First-principles data

formula	system	theory	remark	result
CH3OH* → CH3* + OH* on W(110)	-	rev-vdW-DF2	not checked against measurements	reaction energy (each species adsorbed separately) -1.84 eV
GeCl4-adsorbed hydroxylated m-ZrO2 (-111) surface, 4.5 bridging OH groups/nm²	coverage 0.75 per nm², intact	RPBE-D3//r2SCAN+rVV10	not checked against measurements; a bond of the surface opens	adsorption energy (negative if bound) -1.37 eV
(102) twin boundary of monoclinic HfO2	-	DFT (PBEsol)	from thin grains and few k-points, so it can be tenths of an eV off	highest occupied level relative to the bulk valence band maximum -0.03 eV; lowest empty level relative to the bulk conduction band minimum 0.13 eV
SiCl2F2(a) → SiCl2F(a) + F(a) on the Si-terminated (112) face of the tetragonal polymorph of WSi2	-	optB88-vdW//rev-vdW-DF2	the same calculation in rev-vdW-DF2 missed its lab check	activation barrier from the adsorbed reactant 1.06 eV; energy of the transition state relative to the gas-phase reactant 0.64 eV
amorphous In-Ga-O with In:Ga = 3:1	mean spectrum of 8 random O atoms, defect-free, quenched sample 1, 1 eV broadening, energy scale calibrated to ZnO's measured peak	LAK with a full core hole on r2SCAN geometries	such values missed their lab check; a learned potential made the glass	onset of the O K-edge absorption (where the cross-section reaches 0.25 Mb) 531.91 eV; centroid of the O K-edge absorption (over 528 to 548 eV) 538.40 eV; peak energy of the O K-edge absorption (1st of 2 peaks) 533.8 eV; peak energy of the O K-edge absorption (2nd of 2 peaks) 538.3 eV
[Co(NH3)5(H2O)]3+ (solvent: water)	octahedral, singlet	ωB97M-V/SMD//B3LYP-D4 with no outer waters	-	HOMO energy -12.414 eV; LUMO energy (may be a diffuse state) -0.218 eV; continuum solvation energy -1872.8 kJ/mol; dipole moment (about the center of mass) 1.96 D
4H-SiC	chlorine on the carbon site, 4H polytype, hexagonal (h) C site, charge +3, no free-carrier scattering, 1e20 defects/cm³, averaged over directions	PBEsol (partly with r2SCAN force constants) + T-matrix and Boltzmann transport	the same calculation in r2SCAN missed its lab check on dopants that give free carriers; from a small supercell, whose images affect the defect strongly	lattice thermal conductivity at 300 K (with only the defect's mass change) 318 W/(m K)
CH3-functionalized a-SiO2 with 4.1 Si-CH3 sites per nm²	F atom (in C5H2F6O2; bonded to C; one of 6 alike) of reacted hexafluoroacetylacetone (enol) (turned into C6H5F6O2 (with CH3 from the slab, on Si)), coverage 0.69 per nm²	HSE06 ΔSCF on r2SCAN+rVV10 geometries	its lab check passed, but had no case like this; one small patch, and a learned potential made the glass; other products may be lower	core-level F 1s binding energy (from the vacuum level of the adsorbate-free surface, calibrated to one measured line) 693.17 eV
gas-phase reaction Al(CH3O)Cl2 → Al(HCHO)Cl2 + H	-	PBE0-D3(BJ)	not checked against measurements	reaction enthalpy at 298 K 384.9 kJ/mol; reaction entropy at 298 K and 1 bar 132 J/(mol K)
*CHNH2 → *CHNH + *H on the Si/Ti-terminated Ti5Si3(0001) facet	-	RPBE//rev-vdW-DF2	not checked against measurements; the program warned about an electronic state; its magnetic state may differ from rev-vdW-DF2's	reaction energy (each species adsorbed separately) -1.50 eV
O diffusion into the Al/Ni-terminated NiAl(110) surface	1.4 O atoms/nm², from its most stable site up to 2.15 Å deep to that 2.15 to 4.3 Å deep	rev-vdW-DF2	not checked against measurements	rate prefactor (300 °C) 8.1e+12 s⁻¹
bcc Mo(110) / R-3m CaSi2(11-20) junction	listed from the bottom up, matched at 10:1 surface cells, strained by up to 1.4%, each crystal's close-packed rows turned from the last one's by 1°	RPBE	the same calculation in r2SCAN missed its lab check; an idealized interface	work of adhesion (between the lower Mo and the upper CaSi2) 2.31 J/m²
gas-phase reaction Ti(NEtMe)(OMe)3 → Ti(NHMe)(OMe)3 + C2H4	-	ωB97M-V//PBE0-D3(BJ)	not checked against measurements	reaction enthalpy at 298 K 83.5 kJ/mol; Gibbs energy of reaction at 298 K and 1 bar 32 kJ/mol; Gibbs energy of reaction at 500 K and 1 bar -4 kJ/mol; Gibbs energy of reaction at 700 K and 1 bar -40 kJ/mol
amorphous In-Ga-Zn oxide (In:Ga:Zn = 4:1:1)	O atom (bonded to 4 In; 4.00 Å from the defect) at interstitial H (charge -1; as H on metal; nearest metals In at 1.8 Å, In at 1.9 Å, Zn at 3.1 Å, In at 3.3 Å and Ga at 3.3 Å)	DFT (r2SCAN)	such values missed their lab check; a learned potential made the glass; usually not the lowest form at this charge	quadrupole coupling C_Q of ¹⁷O -1.93 MHz; field-gradient asymmetry η 0.39
OSG network (SiCOH) of composition Si27C18O45H54 with 1.5 silicon atoms per CH3 group	reaction Si-O + CH3OH → Si-OCH3 + H-O of one molecule with one Si-O bond, at one 1.63 Å bond picked for a low transition state, with the attacked Si bonded to 4 O, and the leaving O to 2 Si at an angle of 134° to the bond	r2SCAN+rVV10	this method missed its lab check on reaction energies; the glass is a bond-switching model	free energy of reaction (each gas at 1 bar, 25 °C) 0.06 eV; free energy of reaction (each gas at 1 bar, 400 °C) 0.67 eV; free energy of reaction (each gas at 1 bar, 900 °C) 1.44 eV
dissociative electron ionisation of isolated SnF3(OH) (products: SnF3, OH⁺, 2 e⁻)	-	CCSD(T)//ωB97X-D3(BJ)	not checked against measurements	thermochemical threshold energy at 0 K 16.70 eV
gaseous TiCp2Cl⁺	singlet, cation of: chlorobis(cyclopentadienyl)titanium	ωB97X-D3(BJ)	-	shortest Ti-C distance (center to ligand) 2.293 Å; longest Ti-C distance (center to ligand) 2.330 Å; Ti-Cl distance 2.230 Å; smallest Cl-Ti-Cp angle 111 degrees; largest Cl-Ti-Cp angle 112 degrees; Cp-Ti-Cp angle 137 degrees
Rh(C2H5)Cl2* + H* → RhCl2* + C2H6* step on the (110) surface of RhAl with mixed Al/Rh termination	-	RPBE//rev-vdW-DF2	-	activation barrier from the separately adsorbed reactants 0.81 eV
zinc-blende GeSi	iron interstitial defect, ordered model, neutral, 2 unpaired electrons	PBEsol (partly with r2SCAN force constants) + T-matrix and Boltzmann transport	the same calculation in r2SCAN missed its lab check; leaves out scattering by the defect's spin or reorientation; from a small supercell, whose images affect the defect strongly; the real, disordered material conducts heat much less well	threshold defect concentration (lowering the lattice thermal conductivity at 300 K by 10%) 1.2e+19 cm⁻³; threshold defect concentration (lowering the lattice thermal conductivity at 300 K by 50%) 1.7e+20 cm⁻³
clean Si(001)-2×1	band of the antisymmetric Si-H stretch of SiH3 bonded to Si (one mode per cell) at the reacting site after the step Si2H6(g) → Si2H5* + H* (at the two atoms of one dimer (bare Si and bare C)), 2.4 nm² cell	rev-vdW-DF2	not checked against measurements; the product may have lower forms	infrared intensity (per cell, field normal to the surface) 41 km/mol
atomic N adsorbed on AlN(0001), with NH2 on three in four of the top Al atoms and NH3 on the rest	coverage 1.00 per nm²	r2SCAN+rVV10	not checked against measurements; the slab has an unscreened polarization field; at best metastable, as a reacted form is lower in r2SCAN+rVV10	adsorption energy (negative if bound) -0.94 eV; adsorption energy (against half a free N2 molecule) 3.85 eV
AlHMe2 adsorbed on bare anatase TiO2(101)	coverage 0.86 per nm², intact	r2SCAN+rVV10	-	shortest bond from adsorbate H to surface Ti 1.88 Å; shortest bond from adsorbate Al to surface O 1.83 Å; largest change in Al-H bond length on adsorption 0.146 Å
gaseous CrO2H2	name: dihydridodioxochromium	PBE0-D3(BJ)//ωB97X-D3(BJ)	not checked against measurements; the double hybrid and the other functionals disagree	vertical ionization energy 11.98 eV; adiabatic ionization energy (the cation is rearranged) 7.77 eV; vertical electron affinity 2.72 eV; adiabatic electron affinity 3.33 eV; anion vertical detachment energy 3.72 eV
O in place of one Al atom 2.8 Å below the Al-terminated RuAl(100) surface	O relaxes off the site	BEEF-vdW on rescaled rev-vdW-DF2 geometries	the same calculation in rev-vdW-DF2 missed its lab check on pure metals	substitution energy (O taken from gaseous H2O minus H2, Al returned to solid Al) 4.72 eV; segregation energy (from the like site 5.8 Å deep, negative if this site is favored) -0.23 eV